Simulation summary

[optB88-vdW//rev-vdW-DF2] the reaction Ru(tmm)(CO)3(g) + 11 H2O(g) → Ru(s) + 7 CO2(g) + 14 H2(g), tmm: trimethylenemethane (remark: this method missed its lab check, putting depositions too far uphill): reaction energy from total electronic energies = 3.16 eV, thermodynamic driving force as ΔG of reaction at 200 °C, each gas at 1 bar = -3.69 eV, thermodynamic driving force as ΔG of reaction at 300 °C, each gas at 1 bar = -4.61 eV, thermodynamic driving force as ΔG of reaction at 400 °C, each gas at 1 bar = -5.57 eV
[optB88-vdW//rev-vdW-DF2] reaction 2 Al(CH3)3(g) + MoO2F2(g) → Mo(s) + 2 AlF(g) + 2 CO(g) + 3 H2(g) + 4 CH3(g) (remark: this method missed its lab check, putting depositions too far uphill): reaction energy from total electronic energies = 11.74 eV, thermodynamic driving force as ΔG of reaction at 200 °C, each gas at 1 bar = 5.82 eV, thermodynamic driving force as ΔG of reaction at 300 °C, each gas at 1 bar = 4.79 eV, thermodynamic driving force as ΔG of reaction at 400 °C, each gas at 1 bar = 3.77 eV